{"formula": "orthorhombic HgMg₃Te₂Se₂", "sg": "Cmm2", "xc": "GGA-PBEsol", "remark": "doubtful", "mean electronic relative permittivity": 6.869, "long-wavelength refractive index (mean over directions)": 2.621}
{"formula": "triclinic ordered KI₁.₅Cl₀.₅", "sg": "P1̄", "xc": "r²SCAN", "mean electronic relative permittivity": 3.436, "long-wavelength refractive index (mean over directions)": 1.854}
{"formula": "theta-alumina", "case": "(001) plane strained biaxially by +2%, remaining dimensions unchanged", "xc": "r2SCAN+D4", "mean electronic relative permittivity": 2.990, "long-wavelength refractive index (mean over directions)": 1.729, "observed": "unstrained Al2O3 (R-3c): electronic permittivity = 3.1 (single crystal, 300 K); unstrained Al2O3 (phase not stated): refractive index = 1.7 (powder, filler pigment)"}
{"formula": "tetragonal MgCuAgSiSe₄", "sg": "I4̄", "xc": "GGA-PBEsol", "remark": "doubtful", "mean electronic relative permittivity": 8.349, "long-wavelength refractive index (mean over directions)": 2.889}
{"formula": "tetragonal In₂SSe₂", "sg": "I4₁md", "xc": "r²SCAN", "mean electronic relative permittivity": 4.819, "long-wavelength refractive index (mean over directions)": 2.195}
{"formula": "monoclinic ZnSF", "sg": "C2", "xc": "r2SCAN+D3(BJ)", "mean electronic relative permittivity": 3.203, "long-wavelength refractive index (mean over directions)": 1.790}
{"formula": "tetragonal ordered Cd₀.₂₅Zn₀.₇₅Te", "sg": "P4̄m2", "case": "+0.8% isotropic strain within the (001) plane", "xc": "GGA-PBEsol", "remark": "doubtful", "mean electronic relative permittivity": 9.130, "long-wavelength refractive index (mean over directions)": 3.022}
{"formula": "tetragonal CuScCl₄", "sg": "I4̄", "xc": "PBEsol+D3(BJ)-ATM", "mean electronic relative permittivity": 4.050, "long-wavelength refractive index (mean over directions)": 2.013, "birefringence (extraordinary less ordinary index)": 0.120}
{"formula": "chalcopyrite AgAlSe2", "sg": "I-42d", "case": "+1% uniaxial strain along [001]", "xc": "HLE16", "mean electronic relative permittivity": 4.887, "long-wavelength refractive index (mean over directions)": 2.211, "observed": "unstrained AgAlSe2 (chalcopyrite, I-42d): refractive index = 2.47"}
{"formula": "orthorhombic Be₄SO₃", "sg": "Amm2", "xc": "HLE16", "mean electronic relative permittivity": 3.377, "long-wavelength refractive index (mean over directions)": 1.838}
{"formula": "tetragonal GaAl₂As₂Sb", "sg": "I4̄m2", "xc": "GGA-PBEsol", "remark": "doubtful", "mean electronic relative permittivity": 12.47, "mean lattice thermal conductivity at 300 K [W/(m K)]": 27.26, "lattice thermal conductivity across the c axis at 300 K [W/(m K)]": 29.60, "mean lattice thermal conductivity at 300 K with a single isotope of each element [W/(m K)]": 27.62, "long-wavelength refractive index (mean over directions)": 3.531}
{"formula": "BeInAlS4", "sg": "I-4", "xc": "r²SCAN", "mean electronic relative permittivity": 5.054, "long-wavelength refractive index (mean over directions)": 2.248, "birefringence (extraordinary less ordinary index)": -0.035}